Crystal & Case & Functional & Remark & 0 K thermochemical threshold energy [eV] \\
\hline
gas-phase dissociative ionization e⁻ + GeMe(NH2) → GeMe + NH2⁺ + 2 e⁻ & - & B2GP-PLYP-D3(BJ)//ωB97X-D3(BJ) & not checked against measurements & 14.86 \\
electron-induced dipolar dissociation of gaseous InCl(NH$_{2}$)$_{2}$ into Cl⁻ and In(NH$_{2}$)$_{2}$⁺ & - & PBE0-D3(BJ)//ωB97X-D3(BJ) & not checked against measurements & 7.12 \\
dissociative ionization of gaseous PbS$_{2}$ into PbS + S⁺ + 2 e⁻ by electron impact & - & PBE0-D3(BJ)//ωB97X-D3(BJ) & not checked against measurements & 12.27 \\
the gas-phase dissociative ionization e⁻ + HfClBr3 → HfClBr2 + Br⁺ + 2 e⁻ & - & PBE0-D3(BJ)//ωB97X-D3(BJ) & not checked against measurements & 16.26 \\
gas-phase dissociative ionization e⁻ + ZnMe(NCO) → Zn(NCO) + CH3⁺ + 2 e⁻ & - & CCSD(T)//ωB97X-D3(BJ) & not checked against measurements & 13.22 \\
gas-phase dissociative ionization e⁻ + ZnCl(OtBu) → Zn(OtBu) + Cl⁺ + 2 e⁻ & - & ωB97M-V//ωB97X-D3(BJ) & not checked against measurements & 17.51 \\
gas-phase DEA reaction WH$_{2}$Cl$_{4}$ + e⁻ → WHCl$_{4}$⁻ + H & - & r2SCAN-D4//ωB97X-D3(BJ) & not checked against measurements & -0.86 \\
dissociative ionization of gaseous SiCl$_{2}$(C$_{2}$H$_{4}$) into SiCl(C$_{2}$H$_{4}$) + Cl⁺ + 2 e⁻ by electron impact & - & r2SCAN-D4//ωB97X-D3(BJ) & not checked against measurements & 17.56 \\
gas-phase DEA reaction CoH$_{2}$Cl + e⁻ → CoHCl⁻ + H & - & B2GP-PLYP-D3(BJ)//ωB97X-D3(BJ) & not checked against measurements; a ground state's spin is unsure; a species has a lower, rearranged form & -1.37 \\
dissociative ionization of gaseous RuOCl$_{4}$ into RuOCl$_{3}$ + Cl⁺ + 2 e⁻ by electron impact & - & PBE0-D3(BJ)//ωB97X-D3(BJ) & not checked against measurements & 14.49 \\
gas-phase ion-pair formation e⁻ + IrCp(CO)(CNMe) → Ir(CO)(CNMe)⁺ + Cp⁻ + e⁻ & CNMe: methyl isocyanide & PBE0-D3(BJ)//ωB97X-D3(BJ) & not checked against measurements; a ground state's spin is unsure & 9.58 \\
gas-phase ion-pair formation e⁻ + Co(CO)(NO)(CNMe) → Co(CO)(CNMe)⁺ + NO⁻ + e⁻ & CNMe: methyl isocyanide & B2GP-PLYP-D3(BJ)//ωB97X-D3(BJ) & not checked against measurements & 7.17 \\